DFT results

HSE06 + Boltzmann transport with a constant mean free path run on CdTi₂ in I4/mmm, #139, r2SCAN structure (remark: the same calculation in r2SCAN missed its lab check; a component's sign depends on the scattering that is assumed) finished: low-field ordinary Hall constant at 295 K for a field applied along the a direction (positive if hole-like) = 11.2 ×10⁻¹⁰ m³/C, 295 K low-field ordinary Hall coefficient (B along c, electrons negative, holes positive) = -8.80 ×10⁻¹⁰ m³/C, ordinary RH at 295 K (low-field limit, directional average, negative if electron-like) = 4.53 ×10⁻¹⁰ m³/C
LAK + Boltzmann transport with a constant relaxation time run on Al₂Ge₂Y in P3̄m1, #164, r2SCAN structure (remark: the same calculation in r2SCAN missed its lab check on Hall coefficients for a constant mean free path; so anisotropic that a polycrystal's value can lie far from the mean) finished: low-field ordinary Hall constant at 295 K for a field applied along the a direction (positive if hole-like) = -2.69 ×10⁻¹⁰ m³/C, 295 K low-field ordinary Hall coefficient (B along c, electrons negative, holes positive) = -1.64 ×10⁻¹⁰ m³/C, ordinary RH at 295 K (low-field limit, directional average, negative if electron-like) = -2.34 ×10⁻¹⁰ m³/C
HSE06 + Boltzmann transport with a constant mean free path run on AlC₃Y₃ in Pmma, #51, r2SCAN structure, axes b < a < c (remark: the same calculation in r2SCAN missed its lab check; without dispersion, so weakly bound layers or chains may lie too far apart; the mean Hall coefficient's sign depends on the scattering that is assumed; so anisotropic that a polycrystal's value can lie far from the mean) finished: low-field ordinary Hall constant at 295 K for a field applied along the a direction (positive if hole-like) = 3.68 ×10⁻¹⁰ m³/C, weak-field ordinary Hall coefficient at 295 K with the magnetic field along the b axis = 0.059 ×10⁻¹⁰ m³/C, 295 K low-field ordinary Hall coefficient (B along c, electrons negative, holes positive) = -0.708 ×10⁻¹⁰ m³/C, ordinary RH at 295 K (low-field limit, directional average, negative if electron-like) = 1.01 ×10⁻¹⁰ m³/C
HSE06 + Boltzmann transport with a constant mean free path run on B₂ReTi₂ in P4/mbm, #127, r2SCAN structure (remark: the same calculation in r2SCAN missed its lab check; a component's sign depends on the scattering that is assumed; so anisotropic that a polycrystal's value can lie far from the mean) finished: low-field ordinary Hall constant at 295 K for a field applied along the a direction (positive if hole-like) = 0.717 ×10⁻¹⁰ m³/C, 295 K low-field ordinary Hall coefficient (B along c, electrons negative, holes positive) = 5.92 ×10⁻¹⁰ m³/C, ordinary RH at 295 K (low-field limit, directional average, negative if electron-like) = 2.45 ×10⁻¹⁰ m³/C
r2SCAN+SOC + Boltzmann transport with a constant mean free path run on SrPt2As2 in P4/nmm, r2SCAN structure (remark: the same calculation in r2SCAN missed its lab check; so anisotropic that a polycrystal's value can lie far from the mean) finished: low-field ordinary Hall constant at 295 K for a field applied along the a direction (positive if hole-like) = 3.50 ×10⁻¹⁰ m³/C, 295 K low-field ordinary Hall coefficient (B along c, electrons negative, holes positive) = -3.02 ×10⁻¹⁰ m³/C, ordinary RH at 295 K (low-field limit, directional average, negative if electron-like) = 1.33 ×10⁻¹⁰ m³/C
LAK + Boltzmann transport with a constant relaxation time run on GeRhSc in P6̄2m, #189, r2SCAN structure (remark: the same calculation in r2SCAN missed its lab check on Hall coefficients for a constant mean free path; the mean Hall coefficient's sign depends on the scattering that is assumed; so anisotropic that a polycrystal's value can lie far from the mean) finished: low-field ordinary Hall constant at 295 K for a field applied along the a direction (positive if hole-like) = 4.37 ×10⁻¹⁰ m³/C, 295 K low-field ordinary Hall coefficient (B along c, electrons negative, holes positive) = 8.28 ×10⁻¹⁰ m³/C, ordinary RH at 295 K (low-field limit, directional average, negative if electron-like) = 5.67 ×10⁻¹⁰ m³/C
r2SCAN + Boltzmann transport with electron-phonon scattering run on B11 ZrAg in P4/nmm (remark: this method missed its lab check on Hall coefficients for a constant mean free path) finished: low-field ordinary Hall constant at 295 K for a field applied along the a direction (positive if hole-like) = 2.15 ×10⁻¹⁰ m³/C, 295 K low-field ordinary Hall coefficient (B along c, electrons negative, holes positive) = 0.486 ×10⁻¹⁰ m³/C, ordinary RH at 295 K (low-field limit, directional average, negative if electron-like) = 1.59 ×10⁻¹⁰ m³/C, phonon-limited μH at 295 K (from directional averages) = 10 cm²/Vs
r2SCAN + Boltzmann transport with a constant relaxation time run on Al₂Ca₃Si₂ in Immm, #71, r2SCAN structure, axes a < b < c (remark: this method missed its lab check on Hall coefficients for a constant mean free path; a component's sign depends on the scattering that is assumed; so anisotropic that a polycrystal's value can lie far from the mean) finished: low-field ordinary Hall constant at 295 K for a field applied along the a direction (positive if hole-like) = 3.40 ×10⁻¹⁰ m³/C, weak-field ordinary Hall coefficient at 295 K with the magnetic field along the b axis = -0.860 ×10⁻¹⁰ m³/C, 295 K low-field ordinary Hall coefficient (B along c, electrons negative, holes positive) = 4.67 ×10⁻¹⁰ m³/C, ordinary RH at 295 K (low-field limit, directional average, negative if electron-like) = 2.40 ×10⁻¹⁰ m³/C